compound & space group & system & functional & remark & energy of formation [eV per atom] \\
\hline
Au5Co & Cmmm, #65 & - & WC & not the ground state; doubtful: it includes the strain energy of another functional's geometry & 0.16 \\
ordered CdSiP0.5As1.5 & P1, #1 & P1 order with 58% unlike pairs & DFT (PBEsol) & - & -0.02 \\